Computed values

(111)-oriented CoSi<sub>2</sub> with a bare surface ending in the atomic planes Si, Co, Si, surface Co atom (bonded to 7 Si, and to O of the adsorbate; 0.5 Å below the adsorbate-free surface's top heavy atom) beside reacted CF3COOH (split into OH (on Co and Si) and C2F3O (on Co and Si)), coverage 0.91 per nm² by RPBE ΔSCF on r2SCAN+rVV10 geometries (remark: its lab check passed, but had no case like this; other products may be lower) → Co 2p3/2 BE shift from the substrate signal -0.34 eV
amorphous 2:1:1 indium-gallium-zinc oxide, In atom (bonded to 6 O at 2.05 to 2.45 Å), defect-free, quenched sample 6 by LAK on r2SCAN geometries (remark: such values missed their lab check, which had only other elements; a learned potential made the glass) → ¹¹⁵In quadrupolar coupling constant C_Q -254 MHz
cubic Ag (space group Fm-3m), free-standing (110) nanofilm (thickness 3.05 nm), 21 atomic layers by PBEsol on rescaled r2SCAN geometries → density of states at the Fermi level 0.287 states/(eV atom)
gaseous Mo(CO)4(CNMe), name: tetracarbonyl(methyl isocyanide)molybdenum by binary-encounter-Bethe (BEB) theory on Hartree-Fock orbitals with an ωB97M-V threshold (remark: not checked against measurements; Hartree-Fock's electronic state may differ from DFT's) → Maxwell-averaged electron ionisation rate coefficient ⟨σv⟩ at T<sub>e</sub> = 2 eV 1.5e-15 m³/s, Maxwell-averaged electron ionisation rate coefficient ⟨σv⟩ at T<sub>e</sub> = 3 eV 7.5e-15 m³/s, Maxwell-averaged electron ionisation rate coefficient ⟨σv⟩ at T<sub>e</sub> = 5 eV 3.5e-14 m³/s, Maxwell-averaged electron ionisation rate coefficient ⟨σv⟩ at T<sub>e</sub> = 10 eV 1.5e-13 m³/s
low-density a-InGaZnO<sub>4</sub> model with ρ = 5.53 g·cm⁻³, O atom (bonded to 1 In and 2 Ga; 1.66 Å from the defect) at interstitial H (charge -1; as a hydroxyl; nearest metals Zn at 2.4 Å, Ga at 2.4 Å, Ga at 2.5 Å, Ga at 2.6 Å and In at 2.7 Å) by r²SCAN (remark: such values missed their lab check; a learned potential made the glass; metals trap two of the electrons, and in HSE06 such forms are almost never as stable as charge +1; includes a lasting rearrangement of the glass) → nuclear quadrupole coupling constant C_Q of ¹⁷O 5.02 MHz, quadrupole asymmetry parameter η 0.47
monoclinic Ga<sub>2</sub>O<sub>3</sub> (space group C2/m), β-gallia-type structure, axes b < c < a, β = 104°, in shear on (001) along [010], other stresses relaxed by r²SCAN → relative volume change at 14% shear strain 3.4 %
β-Si<sub>3</sub>N<sub>4</sub>(0001) with 6.0 NH<sub>2</sub>/nm² and 6.0 NH/nm², band of the antisymmetric Mo-F stretch of F bonded to Mo (mixed with the wag of NH2 bonded to Si; motion of the slab's own bonds; 5 modes per cell) at the reacting site before the step N-MoF5* + N2H4 → N-MoF4(NHNH2)* + HF (earlier: MoF6 binds at N-H and loses F as HF; one surface proton had also moved), 1.5 nm² cell by rev-vdW-DF2 (remark: such values missed their lab check in r2SCAN+rVV10; less sure, as it couples to atoms that were held) → intensity-weighted average harmonic wavenumber 533 cm-1
bare Ru(0001) versus hydroxylated monoclinic ZrO<sub>2</sub>(-111), with 4.5 bridging OH per nm², initial uptake of bis(ethylcyclopentadienyl)ruthenium after the inhibitor aniline (100 Pa; a full layer wherever it stays), precursor at 10 Pa by transition-state theory on r2SCAN+rVV10 (no better than guessing on published processes) (remark: this method missed its lab check on sticking probabilities; first steps on ideal surfaces, not a film's selectivity; this approach missed its lab check on selectivity; uptake on Ru(0001) may be too high) → log10[uptake rate on Ru(0001) / uptake rate on ZrO<sub>2</sub>] at 150 °C 18.5
anatase TiO<sub>2</sub>, Y dopant on a Ti site (Y<sub>Ti</sub>), charge +1, spin 1, about D2d symmetry, nucleus: Ti with 6 O at 1.83 to 2.14 Å, 2.14 Å from the atom with the most spin, mean of 4 alike by HSE06 (remark: a lower, rearranged state exists) → p contribution to the site's PAW-sphere spin magnetisation -0.003 electrons, atomic d spin population ρ<sub>d</sub> (PAW sphere) -0.018 electrons
Mn substituting for Ni at the Σ5 (310)[001] symmetric tilt grain boundary in CsCl-type NiAl, 3.86 solute atoms per nm² by r2SCAN + Landauer transport (remark: this method missed its lab check on pure metals' clean boundaries; what a magnetic solute adds depends strongly on the functional; may not be converged) → spin-resolved specific resistance (spin up) 1.28 fΩ m², specific resistance of the spin-down channel 2.17 fΩ m²
OH-terminated amorphous SiO<sub>2</sub> (4.1 OH nm⁻²), bis(ethylcyclopentadienyl)ruthenium adsorbed on a full inhibitor layer of HCOOH (bound by HCOOH + OH* → CHO2* + H2O; 4.1 per nm²), 1.45 nm² cell, gas at 10 Pa by transition-state theory on ωB97M-V//r2SCAN+rVV10 (remark: not checked against measurements; one patch of a glass that a learned potential made; the slab has a lower form; with estimated vibrations) → log10 of the fractional coverage of physisorbed or chemisorbed intact molecules in equilibrium with the gas at 250 °C, not counting reactions -6.1
the reaction Ti(CH3)Cl* → Ti(CH3)* + Cl* on Al-terminated γ-TiAl(110) by harmonic transition-state theory on optB88-vdW//rev-vdW-DF2 (remark: the same calculation in rev-vdW-DF2 missed its lab check on barriers) → decadic logarithm of the forward rate coefficient in s⁻¹ at 200 °C 2.6, decadic logarithm of the forward rate coefficient in s⁻¹ at 300 °C 4.4, decadic logarithm of the forward rate coefficient in s⁻¹ at 400 °C 5.6, base-10 logarithm of the per-site reverse rate constant in s⁻¹ at 300 °C and unit coverages 12.3
an isolated pair of neutral Mg and Rh atoms, lowest electronic state found, the interaction energy over the bare nuclei's repulsion by scalar-relativistic r2SCAN (remark: not checked against measurements) → screening function φ(0.2 Å) 0.255, screening function φ(0.25 Å) 0.195, screening function φ(0.3 Å) 0.153, screening function φ(0.35 Å) 0.124, screening function φ(0.4 Å) 0.102, screening function φ(0.45 Å) 0.0828
polar orthorhombic (Pca21) HfO2 with Ca on 6.25% of the cation sites and Mo on 6.25% of the cation sites, stress-free, one quasi-random Hf28Ca2Mo2O64 cell by r2SCAN+rVV10 (remark: not checked against measurements) → VRH bulk modulus 202 GPa, Hill-averaged shear modulus 108 GPa
O DB (two Al backbonds) + H near the a-Al<sub>2</sub>O<sub>3</sub>/ML-MoS<sub>2</sub> interface, 2.0 Å into the amorphous Al2O3 from interface 2 by HSE06+D3(BJ) (remark: one site in one model; the defect moves or rebonds away from this site; a lower structure may be missing; a lower state of another sort isn't counted; not checked against measurements) → binding energy (positive if bound) relative to a free H atom (Fermi level at the VBM of monolayer MoS2) 4.97 eV
amorphous In-Zn mixed oxide with a molar In-to-Zn ratio of 1:2, Zn atom (neighbours O at 1.91, 1.97 and 2.00 Å; H at 1.64 Å; nearest metal Zn at 2.72 Å; 1.64 Å from the defect) at an O vacancy holding one H (charge 0; as H on metal; the missing O was bonded to 1 In and 3 Zn; nearest metals Zn at 2.0 Å, Zn at 2.2 Å, Zn at 2.3 Å, In at 2.4 Å and Zn at 2.7 Å) by r²SCAN (remark: not checked against measurements; a learned potential made the glass; it may ionize in a larger cell; the isotropic part lacks core polarization; this form is never the stable one in HSE06) → ⁶⁷Zn Fermi contact coupling constant 12.6 MHz, principal ⁶⁷Zn HFCC (smallest in magnitude) 11.3 MHz, intermediate-magnitude principal value of the ⁶⁷Zn hyperfine tensor 11.7 MHz, ⁶⁷Zn hyperfine coupling A<sub>zz</sub> (largest-magnitude principal value) 14.9 MHz
bare Ru(0001), ordered monolayer of the sulfonic acid C8H18O3S (R-SO3H → RSO3* + ½ H2, R = octyl), 3.97 molecules per nm², 1 per cell by rev-vdW-DF2 (remark: not checked against measurements) → reaction energy per molecule relative to the uncoated surface and gas-phase molecules (negative = favorable) -2.35 eV, area-normalized reaction energy with respect to the uncoated substrate and the vapor (negative values favorable) -9.3 eV/nm², substrate workfunction (WF) before SAM deposition 5.35 eV
amorphous 5:1:6 indium-gallium-zinc oxide, O atom (bonded to 2 In and 1 Zn; to 2 In and 2 Zn without the defect; 2.28 Å from the defect) at an O vacancy holding one H (charge +1; as H on metal; the missing O was bonded to 1 In, 1 Ga and 1 Zn; nearest metals Zn at 1.8 Å, Ga at 2.0 Å, In at 2.7 Å, Zn at 3.3 Å and Zn at 3.4 Å) by HSE06 on r2SCAN geometries (remark: such values missed their lab check; a learned potential made the glass) → nuclear quadrupole coupling constant C_Q of ¹⁷O 5.23 MHz
the gas-phase reaction BH2(OMe) → BH + MeOH by r2SCAN-D4//PBE0-D3(BJ) (remark: not checked against measurements; the program warned about an electronic state) → heat of reaction at 298 K (ΔH, negative if exothermic) 521.1 kJ/mol
OH-covered wurtzite CoO(0001) (5.7 bridging OH/nm²) as a model for the native oxide on Co, reaction O-H* + Hf(NMe2)4 → O-Hf(NMe2)3* + HNMe2 (Hf(NMe2)4 = tetrakis(dimethylamido)hafnium) at a full inhibitor layer of acetylacetone (enol) (bound by Hacac + OH* → C5H7O2* + H2O; 2.8 per nm²), 1.40 nm² cell by HSE06-D3(BJ)//r2SCAN+rVV10 (remark: not checked against measurements) → energy change of reaction from isolated reactants to adsorbed products 0.50 eV, ΔE<sub>r</sub> for non-interacting reactants going to non-interacting products 0.63 eV
wurtzite GaN with Ca on 6.25% of the cation sites and compensating vacancies on 2.08% of the N sites, stress-free, one quasi-random Ga45Ca3N47 cell by GGA-PBEsol (remark: not checked against measurements) → unit-cell parameter a 3.220 Å, lattice constant c 5.218 Å
zinc-blende SiGe (space group F-43m), P on Ge's site next to a vacancy of Si, an ordered alloy, charge -1, spin 1, about C3v symmetry, nucleus: Si with 4 Ge at 2.40 to 2.41 Å, 2.41 Å from the atom with the most spin, mean of 3 alike by DD-PBE0 on HSE06 geometries (remark: the ground state is unsure; the isotropic part lacks core polarization) → ²⁹Si a<sub>iso</sub> -3.76 MHz, axial spin-dipolar term b of the ²⁹Si A-tensor (A∥ = a<sub>iso</sub> + 2b) -1.06 MHz
Σ3 (112)[1-10] symmetric tilt grain boundary in CsCl-type RhAl with interstitial N, one solute atom per 0.87 nm² by r²SCAN (remark: not checked against measurements) → ground-state-site segregation energy from an interstitial site in bulk RhAl (negative if energetically favourable) -2.07 eV
hydroxylated (-111)-oriented monoclinic HfO<sub>2</sub> surface with 2.3 × 10¹⁴ terminal and 2.3 × 10¹⁴ bridging OH per cm², band of the O-H stretch of weakly hydrogen-bonded OH bonded to Hf (one mode per cell) at the reacting site before the step (O)2HfCl2* + H2O → (O)2HfCl(OH)* + HCl (earlier: HfCl4 binds at O-H and loses Cl as HCl, then the grafted group loses Cl as HCl to another O-H), 1.3 nm² cell by GGA-PBEsol → average bond length for the stretching mode 0.978 Å